First-principles data

compound	space group	theory	remark	result
Nd₂InGe₂	P4/mbm	DFT (r2SCAN)	-	number of electrons in occupied 4s states per Ge atom 1.3; occupied Ge 4s band centre relative to EF -8.63 eV; number of electrons in occupied 4p states per Ge atom 2.8; occupied Ge 4p band centre relative to EF -2.68 eV
La₂AlGe	P2₁/m	DFT (r2SCAN)	-	plasma energy 2.08 eV; root mean square (RMS) electron velocity on the Fermi surface 3.58 ×10⁵ m/s; ρλ 42.8 ×10⁻¹⁶ Ω m²; minimum unscreened plasma frequency 0.85 eV; largest principal plasma frequency 2.98 eV; ρ0λ along the best axis 22.2 ×10⁻¹⁶ Ω m²
Sc₂Au₄ZnIn	R-3m	DFT (r2SCAN)	metallic, and in good metals electrons carry most of the heat	Pugh's ratio B/G 4.72; vl 3.54 km/s; vt 1.44 km/s; average elastic wave velocity vm 1.63 km/s; Debye temperature 184 K; glass limit of κ_lat 0.51 W/m-K
NaNpI₄	C2/m	r²SCAN+rVV10	-	average net Bader charge per Na atom 0.86 e; average net Bader charge per Np atom 1.82 e; average net Bader charge per I atom -0.67 e
Ca₂OsH₆	Fm-3m	DFT (r2SCAN)	-	Os–H nearest-neighbor distance 1.71 angstrom; Ca–H nearest-neighbor distance 2.55 angstrom
KCr(PO4)F	Pna21	hybrid DFT (HSE06)	-	theoretical Eg (direct) 4.46 eV
CsRb₂CdF₅	Immm	DFT (r2SCAN)	-	principal component of the electric field gradient at the cesium site 8.98 ×10²¹ V/m²; ηQ(Cs) 0.18; magnitude of the Cs quadrupole coupling constant 0.745 MHz; Cs NQR frequency ν_NQR (highest line) 0.159 MHz; principal component of the electric field gradient at the rubidium site -4.79 ×10²¹ V/m²; ηQ(Rb) 0.19
FeRh3	I4/mmm	DFT (r2SCAN)	-	Fe–Rh nearest-neighbor distance 2.67 angstrom; shortest Rh–Rh distance 2.67 angstrom
VMoIrPt	Pmmm	DFT (r2SCAN)	-	maximum ρλ over the transport axes 9.27 ×10⁻¹⁶ Ω m²
C₄H₁₄Cl₂N₂S₂Te	P-1	r²SCAN+rVV10	-	Pugh's ratio B/G 2.17; vl 3.18 km/s; vt 1.70 km/s; average elastic wave velocity vm 1.90 km/s; Debye temperature 248 K; glass limit of κ_lat 0.70 W/m-K
ScV₂Ru₃	P4/mmm	DFT (r2SCAN)	-	unscreened intraband plasma energy 3.71 eV; minimum unscreened plasma energy over polarizations 2.43 eV; lowest plasmon energy 10.82 eV; solar absorptance αs (opaque) 38 %; T_vis of a 10 nm film 8 %; width of the hyperbolic frequency range 0.00 eV
Ba₃(PSe₄)(PO₄)	P-1	DFT (r2SCAN)	-	Pugh's ratio B/G 2.43; vl 3.41 km/s; vt 1.76 km/s; average elastic wave velocity vm 1.97 km/s; Debye temperature 206 K; glass limit of κ_lat 0.48 W/m-K